According to WC, Pb₂TiSiO₆ (P4/mmm, no. 123) (remark: doubtful: it includes the strain energy of another functional's geometry) has a ΔHf of -2.23 eV/atom.